Compound, Case, Theory, Remark, Energy of the initial state relative to the neutral site alone and NH3 in the gas [eV], Energy of the transition state relative to the neutral site alone and NH3 in the gas [eV], Energy of the final state relative to the neutral site alone and NH3 in the gas [eV]
regular Ga-O bond near the interface of amorphous SiO₂ on β-Ga₂O₃(-201), "0.0 Å into the β-Ga2O3 from interface 1, total charge 0, reaction: Ga-O + NH3 → Ga-NH2 + H-O", r²SCAN, one path at one site in one model; not checked against measurements, 0.27, 1.01, 0.66
"near-interface V_O at Si(001)/SiO₂, interface model 3", "0.1 Å into the amorphous SiO2 from interface 1, total charge 0, reaction: Si-Si + NH3 → Si-NH2 + H-Si", r2SCAN+rVV10, one path at one site in one model; the bonds that change differ from those named; not checked against measurements, 0.08, 1.71, -0.28